{"formula": "Cr2IBr5", "case": "sheet, -2% biaxial strain in its plane", "xc": "r2SCAN+rVV10", "remark": "doubtful", "electron affinity χ [eV]": 4.59}
{"formula": "monoclinic intermetallic AuInSn3", "sg": "Cc", "xc": "r2SCAN", "shortest center-to-vertex distance in the Sn coordination polyhedron [Å]": 2.856, "longest center-to-vertex distance in the Sn coordination polyhedron [Å]": 3.061}